DFT results

[TASK] substitutional Ti on an Al site near the amorphous Al2O3/amorphous InGaZnO4 interface, 0.5 Å into the amorphous Al2O3 from interface 2, at a site bonded to 4 O (remark: one site in one model; shallow levels aren't counted): stable charge state across the a-InGaZnO4 band gap = 1 e
[r2SCAN] CuAu-I ordered InGaAs2 in P-4m2, Be on Ga's site, In and Ga in alternate (001) planes (the real alloy is mostly random), charge -1, D2d symmetry, local vibrational mode: the 2nd highest of 2: harmonic vibrational frequency = 423 cm-1, harmonic wavenumber for a supercell of 64 lattice sites with single-k-point sampling = 423 cm-1